Calculated properties

Ge3Sb5 [P4mm] by PET-MAD-S 1.6 (machine-learned potential) -> atomic volume 28.3 Å³/atom
ordered Si₀.₅Ge₀.₅ [P3m1, #156] by GFN1-xTB (tight binding) -> C33 144.0 GPa, C44 35.62 GPa, Hill-averaged Poisson ratio 0.281, Vickers hardness (empirical model) 6.022 GPa, speed of sound (longitudinal, polycrystalline) 6.010 km s⁻¹, transverse elastic wave velocity in the polycrystal 3.316 km s⁻¹